Simulation summary

Crystal & Symmetry & System & Theory & Remark & Result & measured \\
\hline
K3SiF7 & P4/mbm & neutral F vacancy (3-fold site), 44-atom cell, from the pure elements & SevenNet-l3i5 (machine-learned potential) & - & formation energy 4.6 eV & - \\
tetragonal Al2NbTa & P4/mmm, tetragonal & molybdenum-for-tantalum substitution, sublattice concentration 1/8 & PBEsol & - & substitution energy 0.3 eV & - \\
rhombohedral AlGa4N2P3 & R3m, rhombohedral & germanium-for-gallium substitution (site 3 of 4), sublattice concentration 1/12 & r2SCAN & - & density of states within about 0.4 eV of the Fermi level 0.080 states/eV per atom & - \\
monoclinic SnZrSe4 & C2/m, monoclinic & 2D form, 2L & r2SCAN+D3(BJ) & - & mean distance to the nearest neighbour 2.688 Å; height between the outermost atoms 9.406 Å; mean spacing of the layers 6.248 Å & - \\
MnSe & I-4m2 & - & r2SCAN+rVV10 & - & theoretical widest gap near the Fermi level 2.176 eV; theoretical gap between filled and empty levels 2.176 eV & MnSe (NaCl type, Fm-3m): band gap = 2.5 eV \\
tetragonal Ga3Mo & P4_2/mnm, tetragonal & lithium-for-gallium substitution (3-fold site), sublattice concentration 1/24 & r2SCAN & - & substitution energy 1.1 eV & - \\
rhombohedral Cd4MgSe2Te3 & R3m, rhombohedral & - & r2SCAN & - & mean electron effective mass 0.12 electron masses & - \\
tetragonal AlAg4Sc5 (110) surface & P4/mmm, tetragonal & 7.2 Å thick & r2SCAN & - & mean distance to the nearest neighbour 2.873 Å; distance between the film's outermost nuclei 5.017 Å; shortest distance between two atoms 2.778 Å & - \\
triclinic Ag3As2O8 & P-1, triclinic & neutral vacancy on the silver sublattice (5-fold site), 26-atom simulation cell, with respect to the elemental phases & r2SCAN+SOC & doubtful: it includes the strain energy of another functional's geometry & formation energy 1.9 eV & - \\
Hf2V3Fe & P63/mmc & (10-10) surface, 13.3 Å film & r2SCAN & - & surface energy 2.5 J/m² & - \\
monoclinic Mo2Hf2C3 (110) surface & C2/m, monoclinic & 9.0 Å thick & PBEsol & - & work function 3.0 eV & - \\
La2NiGa8 & Cmmm & Zn substituting for Ga (site 2 of 3), 1 in 24 & HSE06 & - & density of states within about 0.4 eV of the Fermi level 0.319 states/eV per atom & - \\
monoclinic RuTaTi4 & C2/m, monoclinic & - & optB88-vdW & doubtful: it includes the strain energy of another functional's geometry & formation energy -0.3 eV per atom & - \\
Cr2Te2BrI & - & 2D form & PBEsol & - & lattice constant a 3.781 Å; lattice constant b 5.344 Å; height between the outermost atoms 5.998 Å & - \\
orthorhombic AuNi5 & Cmmm, orthorhombic & - & AM05 & - & net magnetic moment 0.5 μB per atom & - \\
trigonal NbHf2C3 & P-3m1, trigonal & tantalum-for-hafnium substitution, sublattice concentration 1/8 & r2SCAN+rVV10 & doubtful: it includes the strain energy of another functional's geometry & substitution energy 0.7 eV & - \\